Formula	Space group	System	Functional	Result
Ba₂AuTaO₆	P2₁/m	(101̄) facet	DFT (r2SCAN)	surface energy γ 0.91 J/m2
NaScCl₄	Pbcn	(110) facet	DFT (r2SCAN)	ionization potential 7.85 eV